Calculations on H on O's site (1.9 Å into the amorphous HfO2 from the electrode's outer plane; nearest its centre are H at 0.0 Å, O at 1.0 Å and Pt at 2.1 Å) in a stack of Pt(111)/amorphous HfO₂/Pt(111) stack with PBEsol on r2SCAN geometries (remark: atoms' shifts narrowly missed their lab check; one small model of the interface; the stack has a lower, rebuilt form; includes a wider rearrangement of the stack; atoms move off their sites) yield an initial-state shift in the 1s binding energy of one oxygen atom caused by the defect centered 1.0 Å away of 0.79 eV, an initial-state shift in the 4f binding energy of one platinum atom caused by the defect centered 2.1 Å away of 0.12 eV, an initial-state shift in the 1s binding energy of one oxygen atom caused by the defect centered 2.6 Å away of 0.17 eV, an initial-state contribution to the defect-induced Hf 4f binding-energy shift ΔEB of an individual atom 2.6 Å from the defect center (algebraically lower of 2 distinct shifts at that distance) of 0.05 eV, a defect-induced Hf 4f XPS binding energy shift in the initial-state approximation for the one atom of the higher-valued of 2 types located 2.6 Å from the center of the defect of 0.42 eV and an initial-state shift in the 1s binding energy of one oxygen atom caused by the defect centered 2.8 Å away of 0.04 eV.

With PBEsol on r2SCAN geometries, we obtain for Ti on Al's site (2.3 Å into the amorphous Al2O3 from the electrode's outer plane; nearest its centre are Ti at 0.0 Å, O at 1.9 Å and O at 2.0 Å) in a stack of amorphous Al2O3 between Mo(110) electrodes with 6.2 more O per nm² (remark: atoms' shifts narrowly missed their lab check; one small model of the interface; the stack has a lower, rebuilt form; includes a wider rearrangement of the stack; atoms move off their sites) an initial-state shift in the 1s binding energy of one oxygen atom caused by the defect centered 1.9 Å away of -0.54 eV, a defect-induced initial-state O 1s binding-energy shift for one atom 2.0 Å from the defect center (3rd highest value among 3 site types at that distance) of 0.29 eV, an initial-state O 1s BE shift due to the defect for the atom with the 2nd highest of 3 distinct values 2.0 Å from its center of 0.35 eV, an initial-state O 1s core-electron binding energy shift (ΔCEBE) induced by the defect on one atom lying 2.0 Å from its centre, the highest in value of 3 classes at that radius of 0.50 eV, an initial-state shift in the 3d binding energy of one molybdenum atom caused by the defect centered 2.8 Å away of 0.25 eV and an initial-state shift in the 2p binding energy of one aluminum atom caused by the defect centered 3.0 Å away of 0.05 eV.

Calculations on interstitial H (charge +1; 1.0 Å into the amorphous InGaZnO4 from the interface; nearest its centre are H at 0.0 Å, O at 1.0 Å and O at 2.0 Å) in a stack of a-HfO₂/a-InGaZnO₄ stack with PBEsol on HSE06 geometries (remark: atoms' shifts narrowly missed their lab check; one small model of the interface) yield an initial-state shift in the 1s binding energy of one oxygen atom caused by the defect centered 3.3 Å away of 0.13 eV, an initial-state shift in the 1s binding energy of one oxygen atom caused by the defect centered 3.5 Å away of 0.27 eV and an initial-state shift in the 2p binding energy of one zinc atom caused by the defect centered 3.5 Å away of 0.03 eV.

Calculations on interstitial H (charge +1; 1.7 Å into the amorphous SiO2 from the interface; nearest its centre are H at 0.0 Å, O at 1.0 Å and O at 1.8 Å) in a stack of m-phase HfO₂(001) on an amorphous SiO₂ layer with PBEsol on HSE06 geometries (remark: atoms' shifts narrowly missed their lab check; one small model of the interface) yield an initial-state shift in the 1s binding energy of one oxygen atom caused by the defect centered 1.0 Å away of 2.29 eV, an initial-state shift in the 1s binding energy of one oxygen atom caused by the defect centered 1.8 Å away of 0.98 eV, an initial-state shift in the 2p binding energy of one silicon atom caused by the defect centered 2.3 Å away of 0.99 eV, an initial-state shift in the 1s binding energy of one oxygen atom caused by the defect centered 2.5 Å away of 0.52 eV, an initial-state contribution to the defect-induced Si 2p binding-energy shift ΔEB of an individual atom 2.7 Å from the defect center (algebraically lower of 2 distinct shifts at that distance) of 0.54 eV and a defect-induced Si 2p XPS binding energy shift in the initial-state approximation for the one atom of the higher-valued of 2 types located 2.7 Å from the center of the defect of 0.60 eV.